Formula; Space group; Case; Method; Remark; Result
4H-CSi; -; N_C–Mg_Si center, lowest formation energy configuration for each q; HSE06; not checked against measurements; "change in formation energy at a hydrostatic volume change of -1.5% (charge 0) 93 meV; change in formation energy at a hydrostatic volume change of +1.5% (charge 0) -94 meV; change in formation energy at -2% biaxial strain in the (001) plane (charge 0) 203 meV; change in formation energy at +2% biaxial strain in the (001) plane (charge 0) -268 meV; change in formation energy at -1% strain under uniaxial stress along [100] in the most favourable orientation (charge 0) -11 meV; change in formation energy at +1% strain under uniaxial stress along [100] in the most favourable orientation (charge 0) -83 meV"
hexagonal GaN; -; Cd_Ga–Cd_Ga center, lowest formation energy configuration for each q; HSE06; "the spin is unsure; not checked against measurements"; "change in formation energy at a hydrostatic volume change of -1.5% (charge +1, Fermi level at the valence band top) 326 meV; change in formation energy at a hydrostatic volume change of +1.5% (charge +1, Fermi level at the valence band top) -320 meV; change in formation energy at -2% biaxial strain in the (001) plane (charge +1, Fermi level at the valence band top) 637 meV; change in formation energy at +2% biaxial strain in the (001) plane (charge +1, Fermi level at the valence band top) -610 meV; change in formation energy at -1% strain under uniaxial stress along [100] in the most favourable orientation (charge +1, Fermi level at the valence band top) 92 meV; change in formation energy at +1% strain under uniaxial stress along [100] in the most favourable orientation (charge +1, Fermi level at the valence band top) -129 meV"
corundum (Al2O3); -; La_Al–Ge_Al center, lowest formation energy configuration for each q; HSE06; not checked against measurements; "change in formation energy at a hydrostatic volume change of -1.5% (charge -1, Fermi level at the valence band top) 704 meV; change in formation energy at a hydrostatic volume change of +1.5% (charge -1, Fermi level at the valence band top) -691 meV; change in formation energy at -2% biaxial strain in the (001) plane (charge -1, Fermi level at the valence band top) 1980 meV; change in formation energy at +2% biaxial strain in the (001) plane (charge -1, Fermi level at the valence band top) -2094 meV; change in formation energy at -1% strain under uniaxial stress along [100] in the most favourable orientation (charge -1, Fermi level at the valence band top) 305 meV; change in formation energy at +1% strain under uniaxial stress along [100] in the most favourable orientation (charge -1, Fermi level at the valence band top) -402 meV"
monoclinic HfO2; P21/c, No. 14; W_Hf–C_O center, lowest formation energy configuration for each q; HSE06; not checked against measurements; "change in formation energy at a hydrostatic volume change of -1.5% (charge 0) -12 meV; change in formation energy at a hydrostatic volume change of +1.5% (charge 0) 11 meV; change in formation energy at -2% biaxial strain in the (001) plane (charge 0) -58 meV; change in formation energy at +2% biaxial strain in the (001) plane (charge 0) 25 meV; change in formation energy at -1% strain under uniaxial stress along [100] (charge 0) -10 meV; change in formation energy at +1% strain under uniaxial stress along [100] (charge 0) 9 meV"